Calculated properties

We ran r2SCAN on chlorine-doped α-Ga2O3, R-3c, with Cl substituting for 1.04% of the O atoms (6.5×10²⁰ /cm³) (periodically repeated neutral dopants, lattice constants fixed at the undoped r2SCAN values, no SOC) (remark: the same calculation in HSE06 missed its lab check) and found that its calculated change in the band gap (undoped host with as many electrons in jellium) is -0.009 eV, its optical effective mass (undoped host with as many electrons in jellium) is 0.373 m_e and its unscreened plasma energy (undoped host with as many electrons in jellium) is 1.55 eV.
We ran HSE06 ΔSCF on an added N atom (bonded to 1 O at 1.46 Å, 1 In at 2.08 Å and 2 Hf at 2.16 to 2.52 Å; 0.4 Å into the amorphous In2O3 from the interface) at an O vacancy with 2 N in place of 2 O beside it (charge +2; 0.6 Å into the amorphous In2O3 from the interface) in a stack of a-HfO2 on a-In2O3 (remark: atoms' shifts narrowly missed their lab check; one small model of the interface; includes a wider rearrangement of the stack) and found that its core-level N 1s binding energy (from the valence band maximum of amorphous In2O3, calibrated to one measured line) is 395.76 eV.
When an O atom (bonded to 2 Ga and 1 Zn; 2.91 Å from the defect) at an O vacancy holding one H (charge -1; as H on metal; the missing O was bonded to 2 In and 2 Zn; nearest metals Zn at 1.7 Å, In at 1.8 Å, Zn at 2.0 Å, In at 2.4 Å and In at 3.5 Å) in non-crystalline In–Ga–Zn oxide with [In]:[Ga]:[Zn] = 2:1:3 is calculated with r2SCAN (remark: such values missed their lab check; a learned potential made the glass; it may ionize in a larger cell; metals trap two of the electrons, and in HSE06 such forms are almost never as stable as charge +1), the quadrupole coupling C_Q of ¹⁷O is 4.64 MHz and the field-gradient asymmetry η is 0.37.
We ran PBEsol on 7 atomic planes of B1 TaN(111), N-terminated, between CsCl-type NiAl(110) electrodes (bottom-up layer order, 8:11:8 surface meshes in the common cell, largest strain 2.4%, in-plane misorientation of close-packed rows 8° between layers 1 and 2 and 8° between layers 2 and 3) (remark: the same calculation in r2SCAN missed its lab check; an idealized interface; a layer is distorted or partly rebuilt; counted to the lower form of the bare face) and found that its work of adhesion (between the lower NiAl and the TaN) is 1.61 J/m².
When a Ga atom (bonded to 5 O; 3.86 Å from the defect) at an O vacancy with one H 2.4 Å away (charge -1; as H on metal; the missing O was bonded to 4 Ga; the metals nearest to the vacant site are Ga at 1.2 Å, Ga at 1.5 Å, Ga at 3.2 Å, Ga at 3.4 Å and Ga at 3.4 Å) in amorphous Ga2O3 is calculated with r2SCAN (remark: such values missed their lab check; a learned potential made the glass; metals trap two of the electrons), the quadrupole coupling C_Q of ⁷¹Ga is 14.2 MHz and the field-gradient asymmetry η is 0.74.
We ran RPBE on MoP (molybdenum phosphide) (P-6m2, no. 187) (WC-type crystal, [0001] tensile test, cell otherwise free to relax) (remark: past the first instability in r2SCAN) and found that its true tensile stress (at 32.5% tensile strain) is 45.6 GPa, its true tensile stress (at 35% tensile strain) is 46.7 GPa, its true tensile stress (at 37.5% tensile strain) is 46.9 GPa, its true tensile stress (at 40% tensile strain) is 46.2 GPa and its true tensile stress (at 42.5% tensile strain) is 43.5 GPa.
We ran RPBE on C diffusion along the Σ7 (321)[-111] symmetric tilt grain boundary in bcc Mo (remark: the same calculation in r2SCAN missed its lab check) and found that its migration barrier of the interstitial C (along [-111]) is 0.48 eV and its migration barrier of the interstitial C (along [1-45]) is 2.50 eV.
When Al on Ti's site next to Y on Ti's site in anatase TiO2 (I41/amd) (charge -1, spin 1/2, about Cs symmetry, nucleus: Y with 6 O at 2.12 to 2.34 Å, part of the defect, 2.34 Å from the atom with the most spin) is calculated with HSE06 (remark: this charge is never the stable one; the isotropic part lacks core polarization), the principal ⁸⁹Y hyperfine value (smallest in size) is 4.02 MHz, the principal ⁸⁹Y hyperfine value (middle in size) is 5.23 MHz and the principal ⁸⁹Y hyperfine value (largest in size) is 5.85 MHz.